Computed values

| compound | system | functional | remark | polarization reversal barrier [meV per formula unit] |
|---|---|---|---|---|
| polar orthorhombic (Pca21) ZrO2 with Er on 6.25% of the cation sites and compensating vacancies on 1.56% of the O sites | (001) film, ε_xx = ε_yy = -2%, single SQS cell (Zr30Er2O63), lowest unconstrained switching pathway found, 32 f.u. switched | HSE06 on r2SCAN+rVV10 geometries | not checked against measurements | 24.6 |
| polar orthorhombic (Pca21) HfO2 with Y on 6.25% of the cation sites and compensating vacancies on 1.56% of the O sites | ε = +2% (biaxial), (001) film, Hf30Y2O63 SQS supercell, uniform P reversal, spacer and polar layers trading places | HSE06 on r2SCAN+rVV10 geometries | not checked against measurements; the path passes a structure below both polar states; probably an upper bound; may be too low, as this method's own top may lie elsewhere | 9.6 |